DFT results

When the ligand transfer F* + Zn(CH3)2 → CH3* + ZnF(CH3), which hands CH3 to a top La atom (originally bonded to 9 F) on LaF3(0001) (1.33 nm² cell) is calculated with rev-vdW-DF2//r²SCAN+rVV10 (remark: not checked against measurements), the initial-state adsorption energy E$_{ads}$ (negative values indicate binding) is -0.46 eV and the reaction energy from the separated reactants to the adsorbed products, before desorption is 1.17 eV.
We ran RPBE//r²SCAN+rVV10 on the etch step (*N)2(*NH)SiF + HF(g) → (*N)2SiF2···*NH2 (HF adding across the Si-N back bond (to *NH)) on Si$_3$N$_4$(0001) (β phase) covered by NH$_2$ at 6.0 per nm² and NH at 6.0 per nm² (1.50 nm² cell) (remark: not checked against measurements) and found that its initial-state adsorption energy E$_{ads}$ (negative values indicate binding) is -0.40 eV, its reaction energy relative to the separated reactants is 0.76 eV and its ΔE (separated reactants → product, best site) is 0.65 eV.
When the ligand transfer F* + Zn(C2H5)2 → C2H5* + ZnF(C2H5), which hands C2H5 to a top Zr atom (originally bonded to 5 F and 3 O) on fluorinated monoclinic ZrO2(-111), with 18.0 F per nm² (1.33 nm² cell) is calculated with rev-vdW-DF2//r²SCAN+rVV10 (remark: not checked against measurements; the starting site has a lower form; the surface is metastable, as it has a lower form), the initial-state adsorption energy E$_{ads}$ (negative values indicate binding) is -0.40 eV, the ΔE (separated reactants → separated products) is 0.99 eV, the reaction energy from the separated reactants to the adsorbed products, before desorption is 0.23 eV and the desorption energy of the volatile product is 0.76 eV.
We ran rev-vdW-DF2//r²SCAN+rVV10 on the ligand transfer F* + SiCl(CH3)3 → Cl* + SiF(CH3)3, which hands Cl to a top Al atom (originally bonded to 6 F) on six-coordinate site of α-AlF$_3$(01-12) (1.92 nm² cell) (remark: not checked against measurements) and found that its initial-state adsorption energy E$_{ads}$ (negative values indicate binding) is -0.98 eV, its reaction energy from the separated reactants to the adsorbed products, before desorption is -0.52 eV and its ΔE$_r$ between separated reactants and separated products, surface in its lowest-lying structure found is -0.01 eV.
When the reaction HCl(g) → Cl* + H* (dissociative adsorption; Cl goes to the In adatom and H to the In rest atom) at an adatom and the nearest rest atom (bare In and bare In) on clean InN(0001)-(2×2) with In adatoms (1.30 nm² cell) is calculated with HSE06-D3(BJ)//r²SCAN+rVV10 (remark: not checked against measurements; its electronic state is in doubt; the path was followed in a higher electronic state; the surface has already gained unpaired spins), the binding energy before reaction (negative if bound) is -0.12 eV.
When the etch step CHF3(g) → CF2 (near the surface, with no covalent bond to it) + F (on 1 Ti) + H (on 1 O), with the surface's Ti-O parted (CHF3 breaking its C-F bond) on bare anatase TiO2(001) (1.28 nm² cell) is calculated with ωB97M-V//r²SCAN+rVV10 (remark: not checked against measurements; the surface is metastable, as it has a lower form), the initial-state adsorption energy E$_{ads}$ (negative values indicate binding) is -0.62 eV and the reaction energy relative to the separated reactants is -0.22 eV.
We ran HSE06-D3(BJ)//r²SCAN+rVV10 with a ωB97M-V cluster correction on the reaction O-Ge(OMe)3* + H2O → O-Ge(OH)(OMe)2* + MeOH (co-reactant's ligand exchange; following O-H* + Ge(OMe)4 → O-Ge(OMe)3* + MeOH; the grafted Ge is bonded to one O of the surface) on (101) surface of α-cristobalite SiO$_2$ with 4.9 Q³ silanols per nm² (1.63 nm² cell) (remark: not checked against measurements) and found that its initial-state adsorption energy ΔE$_{ads}$ (negative if energetically favourable) is -0.75 eV, its reaction energy with reactants and products at infinite separation is 0.15 eV, its reaction energy from isolated reactants to adsorbed products (before desorption) is -0.61 eV and its E$_{des}$ of the gas-phase product is 0.76 eV.
When the etch step *SbH + HCl(g) → Cl (on 1 Ga) + *SbH-H (HCl splitting its H-Cl bond; once the site has reacted with 1 HCl) on clean GaSb(110) surface (1.58 nm² cell) is calculated with rev-vdW-DF2//r²SCAN+rVV10 (remark: not checked against measurements), the binding energy of the reactant to the surface (negative if bound) is -0.57 eV and the product energy relative to the separated reactants is -0.42 eV.
We ran HSE06-D3(BJ)//r²SCAN+rVV10 on the etch step (*Si)3SiH + NF2(g) → (*Si)3Si• + NHF2(g) (NF2• taking H) on Si(111) with a monolayer of H (one on each outermost Si atom) (1.15 nm² cell) (remark: not checked against measurements) and found that its binding energy of the reactant to the surface (negative if bound) is -0.09 eV, its ΔE$_{rxn}$ with reactants and products at infinite separation is 0.13 eV, its reaction energy from separated reactants to adsorbed products is -0.08 eV and its desorption energy E$_{des}$ of the volatile product is 0.21 eV.
When the etch step (*Ge)GeF3 + H(g) → *Ge• + GeHF3(g) (H• breaking the last Ge-Ge back bond; once the site has reacted with 2 F2) on Ge(110) covered by 1 ML F (one per top Ge atom) (1.36 nm² cell) is calculated with r²SCAN+rVV10 (remark: not checked against measurements), the initial-state adsorption energy E$_{ads}$ (negative values indicate binding) is -0.05 eV.
When the reaction O-H* + SiH3(NiPr2) → O-SiH3* + HNiPr2 (first ligand exchange) on AlN(10-10), with one OH on each top Al and one H on each top N (0.93 nm² cell) is calculated with HSE06-D3(BJ)//r²SCAN+rVV10 (remark: not checked against measurements), the binding energy before reaction (negative if bound) is -0.70 eV, the energy of the separated products relative to the separated reactants is -0.84 eV, the reaction energy from separated reactants to adsorbed products, before desorption is -1.50 eV and the desorption energy of the gas-phase product is 0.66 eV.
We ran rev-vdW-DF2//r²SCAN+rVV10 on the reaction NH3(g) → NH2* + H* (dissociative adsorption; NH2 goes to the Sc atom and H to the N atom) at two bonded surface atoms (bare Sc and bare N) on GaN(10-10) clean surface (1.32 nm² cell) (remark: not checked against measurements) and found that its binding energy before reaction (negative if bound) is -1.47 eV and its reaction energy from separated reactants to product is -1.66 eV.
When the etch step H(g) → H (on the site's neighbour Si), with none of the surface's bonds parted (the first reaction of H• near the Si-Si back bond of (*Si)2SiCl2; once the site has reacted with 1 Cl2) on Cl-covered Si$_{0.5}$Ge$_{0.5}$(100) surface (2×1, 1 Cl on each dimer atom) (near the site: one Si that starts bonded to Si at 2.33, Si at 2.35, Si at 2.35 and Ge at 2.41 Å, 1.22 nm² cell) is calculated with r²SCAN+rVV10 (remark: not checked against measurements; includes the strain of a crowded layer; one random arrangement of the alloy), the binding energy of the reactant to the surface (negative if bound) is -0.07 eV and the product energy relative to the separated reactants is -0.83 eV.
We ran r²SCAN+rVV10 on the reaction Ta(NtBu)(NEt2)3 → Ta(NtBu)(NEt2)2* + NEt2* (dissociative adsorption) on clean TiN(100) (1.16 nm² cell) (remark: not checked against measurements) and found that its binding energy before reaction (negative if bound) is -2.93 eV, its reaction energy from separated reactants to product is -2.27 eV and its ΔE$_{rxn}$ from the separated reactants to the product, at the most favourable site found is -2.88 eV.
When the etch step HF(g) → F (on 1 Ta) + H (on 1 OH) (HF splitting its H-F bond, starting over Ta and O) on amorphous Ta$_2$O$_5$ surface bearing 4.7 OH per square nanometer (1.27 nm² cell) is calculated with r²SCAN+rVV10 (remark: not checked against measurements; one patch of a glass that a learned potential made; the surface is metastable, as it has a lower form), the binding energy of the reactant to the surface (negative if bound) is -1.05 eV, the product energy relative to the separated reactants is -0.75 eV and the reaction energy of the same dissociation, from separated reactants to the lowest product found (bonding may differ from the equation) is -1.27 eV.
We ran HSE06-D3(BJ)//r²SCAN+rVV10 on the etch step (*C)3Si• + C2F6(g) → (*C)3SiF + CF3(CF2)(g) (the dangling bond taking F from C2F6) on 4H-SiC(0001) with a monolayer of H (one on each outermost Si atom) (0.98 nm² cell) (remark: not checked against measurements; on the hexagonally stacked one of this polytype's two terraces) and found that its binding energy of the reactant to the surface (negative if bound) is -0.19 eV, its ΔE$_{rxn}$ with reactants and products at infinite separation is -1.26 eV, its reaction energy from separated reactants to adsorbed products is -1.46 eV and its desorption energy E$_{des}$ of the volatile product is 0.21 eV.
We ran HSE06-D3(BJ)//r²SCAN+rVV10 on the etch step CH3Cl(g) → CH3 (on 1 O) + Cl (on 1 Ge) (CH3Cl breaking its C-Cl bond) on clean rutile-type GeO$_2$(110) (1.07 nm² cell) (remark: not checked against measurements; sensitive to the slab's thickness) and found that its binding energy of the reactant to the surface (negative if bound) is -0.78 eV and its product energy relative to the separated reactants is -1.61 eV.
We ran HSE06-D3(BJ)//r²SCAN+rVV10 on the reaction O-H* + Al2Me6 → O-Al2Me5* + CH4 (first ligand exchange) on hydroxylated α-Al2O3(0001), with 15.3 bridging OH per nm² (1.37 nm² cell) (remark: not checked against measurements; a bond of the adsorbed molecule has already changed; that state lies past the path's highest saddle) and found that its initial-state adsorption energy ΔE$_{ads}$ (negative if energetically favourable) is -1.50 eV.
When the reaction O-H* + SiH(NMe2)3 → O-SiH(NMe2)2* + HNMe2 (first ligand exchange) on hydroxylated monoclinic HfO$_2$ (-111) with terminal OH, bridging OH and H$_2$O densities of 2.3, 2.3 and 2.3 nm⁻² respectively (1.31 nm² cell) is calculated with rev-vdW-DF2//r²SCAN+rVV10 (remark: not checked against measurements), the binding energy before reaction (negative if bound) is -0.70 eV, the energy of the separated products relative to the separated reactants is -0.83 eV, the reaction energy ΔE, separated reactants → separated products, at the most favorable site found is -1.14 eV, the reaction energy from separated reactants to adsorbed products, before desorption is -1.33 eV and the desorption energy of the gas-phase product is 0.51 eV.
We ran rev-vdW-DF2//r²SCAN+rVV10 on the ligand transfer Cl* + Hdmae → dmae* + HCl (dmae = 2-dimethylaminoethoxide), which hands dmae to a top Cu atom (originally bonded to 3 Cl) on CuCl (110) (1.60 nm² cell) (remark: not checked against measurements; other bonds change too; the whole slab distorted, so it may not be the real surface) and found that its initial-state adsorption energy E$_{ads}$ (negative values indicate binding) is -0.97 eV.
When the ligand transfer F* + SiF3Cl → Cl* + SiF4, which hands Cl to a top Li atom (originally bonded to 5 F) on LiF (100) (1.18 nm² cell) is calculated with ωB97M-V//r²SCAN+rVV10 (remark: not checked against measurements), the initial-state adsorption energy E$_{ads}$ (negative values indicate binding) is -0.33 eV, the ΔE (separated reactants → separated products) is -0.29 eV, the reaction energy from the separated reactants to the adsorbed products, before desorption is -0.55 eV and the desorption energy of the volatile product is 0.26 eV.
We ran rev-vdW-DF2//r²SCAN+rVV10 on the reaction AsH3(g) + CH3* → AsH2* + CH4(g) (exchange with a surface group; the molecule's H atom bonds to the surface group's C atom, and the rest of the molecule stays on the surface) at a surface In atom on InSb (110) surface, otherwise clean (a neighbouring Sb bears H, 1.80 nm² cell) (remark: not checked against measurements) and found that its binding energy before reaction (negative if bound) is -0.45 eV, its energy of the separated products relative to the separated reactants is -0.94 eV, its reaction energy from separated reactants to adsorbed products, before desorption is -1.11 eV and its desorption energy of the gas-phase product is 0.16 eV.
We ran RPBE//r²SCAN+rVV10 on the ligand transfer F* + HCl → Cl* + HF, which hands Cl to a top Y atom (originally bonded to 8 F) on YF$_3$ (010) (1.66 nm² cell) (remark: not checked against measurements) and found that its initial-state adsorption energy E$_{ads}$ (negative values indicate binding) is 0.05 eV, its ΔE (separated reactants → separated products) is 0.31 eV, its reaction energy from the separated reactants to the adsorbed products, before desorption is 0.30 eV and its desorption energy of the volatile product is 0.01 eV.
We ran r²SCAN+rVV10 on the etch step *Ga + *PH2 + HCl(g) → *Ga-Cl + PH3(g) (HCl turning PH2 into PH3; once the site has reacted with 2 HCl) on clean GaP(110) (1.25 nm² cell) (remark: not checked against measurements) and found that its initial-state adsorption energy E$_{ads}$ (negative values indicate binding) is -0.45 eV, its ΔE (separated reactants → separated products) is 0.64 eV, its ΔE$_{rxn}$ (separated reactants → separated products, most favourable site found) is -0.71 eV and its reaction energy from the separated reactants to the adsorbed products, before desorption is -0.38 eV.